Computed values

compound & case & method & remark & result \\
\hline
interstitial O near the interface of Al2O3 on GaN(0001) & 2.2 Å into the GaN from interface 1, the Ga face, (0001), of GaN against Al2O3, bonded to 4 Ga at charge +2, bonded to 3 Ga at charge -2, Fermi level at the VBM of GaN, against O2 molecules & r2SCAN meta-GGA & one site in one model; not converged with the cell's size; not checked against measurements & formation energy (charge -2) 5.21 eV \\
C2 adsorbed on Al-terminated D023-ZrAl3(110) & - & rev-vdW-DF2 & this method missed its lab check & formation energy (against CH4(g) and H2(g)) 3.69 eV \\
interstitial H near the interface of GeO2 on Ge(111) & 5.8 Å into the amorphous GeO2 from interface 1, bonded to 1 O at charge +1, bonded to 1 O at charge -1, Fermi level at the VBM of Ge, against H2 molecules & HISS & one site in one model; includes a wider rearrangement of the stack; the H stays a proton, with its electrons on the stack's own atoms; not checked against measurements & formation energy (charge -1) 1.91 eV \\
interstitial H near the Si3N4/Al0.25Ga0.75N interfaces on both polar faces & 2.0 Å into the Al0.25Ga0.75N from interface 2, the N face, (000-1), of Al0.25Ga0.75N against Si3N4, bonded to 1 N at charge +1, bonded to 3 Al at charge -1, Fermi level at the VBM of Al0.25Ga0.75N, against H2 molecules & r2SCAN meta-GGA & one site in one model; not checked against measurements & formation energy (charge +1) -1.21 eV; formation energy (charge 0) 2.54 eV; formation energy (charge -1) 3.91 eV \\